niobium trialuminide (NbAl3) (space group I4/mmm), D022 structure, [100] tensile loading, all other stress components relaxed to zero by RPBE (remark: not checked against measurements; in r2SCAN an instability sets in before the peak) → engineering tensile strain at the peak stress 14.6 %
CuZn (space group Pm-3m), under uniaxial tension along [111], all other stress components relaxed by r²SCAN (remark: not checked against measurements; in r2SCAN an instability sets in before the peak) → engineering tensile strain at the peak stress 17.5 %
trimolybdenum silicide (Mo3Si) (space group Pm-3n), Cr3Si-type crystal, [110] tensile test, cell otherwise free to relax by r²SCAN (remark: not checked against measurements; in r2SCAN an instability sets in before the peak) → engineering tensile strain at the peak stress 25 %
vanadium aluminum carbide (V2AlC) (space group P63/mmc), MAX phase, uniaxial tension along [2-1-10], all other stress components relaxed by GGA-PBEsol (remark: not checked against measurements; in r2SCAN an instability sets in before the peak) → engineering tensile strain at the peak stress 22.5 %
boron arsenide (BAs) (space group F-43m), under uniaxial tension along [211], all other stress components relaxed by RPBE (remark: not checked against measurements) → engineering tensile strain at the peak stress 15 %
IrAl3 (space group P63/mmc), Na3As-type crystal, [0001] tensile test, cell otherwise free to relax by GGA-PBEsol (remark: not checked against measurements) → engineering tensile strain at the peak stress 15 %